Simulation summary

fluorine incorporated in place of oxygen in an amorphous oxide of In, Ga and Zn in the atomic ratio 3:1:2, in place of an O atom that had three In nearest neighbors at 2.09, 2.10 and 2.15 Å; DFT-r2SCAN (remark: a learned potential made the glass; not checked against measurements; one site in one model); Fermi level, counted upwards from the conduction band minimum, at which the ion takes two electrons and parts into a neutral O vacancy and a distant ion (charge +1) 0.94 eV
chlorine incorporated in place of oxygen in an amorphous oxide of In, Ga and Zn in the atomic ratio 1:3:6, where the host O had one 1.84 Å bond to Ga and three bonds to Zn of 1.99, 2.01 and 2.07 Å; DFT-r2SCAN (remark: a learned potential made the glass; not checked against measurements; one site in one model); Fermi level, counted upwards from the conduction band minimum, at which the ion takes two electrons and parts into a neutral O vacancy and a distant ion (charge +1) 0.49 eV
fluorine incorporated in place of oxygen in an amorphous oxide of In, Ga and Zn in the atomic ratio 2:1:1, where the host O had one 1.97 Å bond to Zn and three bonds to In of 2.16, 2.18 and 2.26 Å; DFT-r2SCAN (remark: a learned potential made the glass; not checked against measurements; one site in one model); Fermi level, counted upwards from the conduction band minimum, at which the ion takes two electrons and parts into a neutral O vacancy and a distant ion (charge +1) 0.97 eV
Cl on O's site in amorphous Ga-Zn oxide (Ga:Zn = 1:5), at an O site originally bonded to Zn at 1.82 Å, Zn at 2.05 Å, Zn at 2.12 Å, Zn at 2.18 Å; DFT-r2SCAN (remark: a learned potential made the glass; not checked against measurements; one site in one model; includes a lasting rearrangement of the glass); Fermi level, counted upwards from the conduction band minimum, at which the ion takes two electrons and parts into a neutral O vacancy and a distant ion (charge +1) 0.71 eV
F_O in amorphous Ga-Zn oxide (Ga:Zn = 2:1), O site, d(Ga–O) = 1.83, 1.94 Å and d(Zn–O) = 2.09 Å in the defect-free cell; DD-PBE0 (remark: a learned potential made the glass; not checked against measurements; one site in one model); Fermi level, counted upwards from the conduction band minimum, at which the ion takes two electrons and parts into a neutral O vacancy and a distant ion (charge +1) -0.40 eV
fluorine incorporated in place of oxygen in an amorphous oxide of In, Ga and Zn in the atomic ratio 4:2:3, threefold O site in the pristine host, with Ga at 1.85 Å and In at 2.09 and 2.14 Å; HISS (remark: a learned potential made the glass; not checked against measurements; one site in one model); Fermi level, counted upwards from the conduction band minimum, at which the ion takes two electrons and parts into a neutral O vacancy and a distant ion (charge +1) 0.54 eV
F on O's site in amorphous In-Ga oxide (In:Ga = 1:2), at an O site originally bonded to Ga at 1.87 Å, Ga at 1.88 Å, Ga at 2.04 Å; DD-PBE0 (remark: a learned potential made the glass; not checked against measurements; one site in one model; includes a lasting rearrangement of the glass); Fermi level, counted upwards from the conduction band minimum, at which the ion takes two electrons and parts into a neutral O vacancy and a distant ion (charge +1) 0.26 eV
F on O's site in amorphous In-Ga-Zn oxide (In:Ga:Zn = 1:3:2), at an O site originally bonded to Ga at 1.85 Å, In at 2.06 Å, In at 2.12 Å, Zn at 2.47 Å; HISS (remark: a learned potential made the glass; not checked against measurements; one site in one model; it settled at another place or with other bonds); Fermi level, counted upwards from the conduction band minimum, at which the ion takes two electrons and parts into a neutral O vacancy and a distant ion (charge +1) 0.13 eV
Cl_O in amorphous Ga-Zn oxide (Ga:Zn = 1:2), O site, first-shell Zn at 1.90, 1.92, 1.95 and 2.04 Å in the undefected cell; DD-PBE0 (remark: a learned potential made the glass; not checked against measurements; one site in one model; may include the glass's own relaxation; includes a lasting rearrangement of the glass); Fermi level, counted upwards from the conduction band minimum, at which the ion takes two electrons and parts into a neutral O vacancy and a distant ion (charge +1) -0.80 eV
fluorine incorporated in place of oxygen in an amorphous oxide of In, Ga and Zn in the atomic ratio 4:1:1, threefold O site in the pristine host, with Ga at 1.82 Å and In at 2.11 and 2.17 Å; DD-PBE0 (remark: a learned potential made the glass; not checked against measurements; one site in one model); Fermi level, counted upwards from the conduction band minimum, at which the ion takes two electrons and parts into a neutral O vacancy and a distant ion (charge +1) 0.37 eV